First-principles data

| Compound | System | Theory | Remark | Result |
|---|---|---|---|---|
| a-SiO2 with 4.1 Si-CH3 groups/nm² | etch step (*O)3Si(CH3) + H2O(g) → (*O)3Si(OH) + CH4(g) (H2O replacing CH3), Si site, reactant r(Si-O) = 1.62, 1.64, 1.67 Å and r(Si-C) = 1.85 Å, rupture of the 1.85 Å bond, A_cell = 1.45 nm² | r2SCAN+rVV10 | may include the release of crowding strain; one patch of a glass that a learned potential made; one site of one small amorphous model | ZPE contribution to the overall reaction energy (reactants and products both separated) 0.02 eV |
| otherwise hydrogen-terminated 4H-SiC(0001) surface with steps one bilayer high | reaction SiH2(g) → SiH2* (addition to dangling bonds; the Si atom bridges the two sites) at an atom of a step's edge and a top atom bonded to it (bare C and bare Si), lateral cell area of 2.62 nm² | r2SCAN+rVV10 | a structure isn't fully relaxed | change in zero-point energy from the separated reactants to the product 0.19 eV |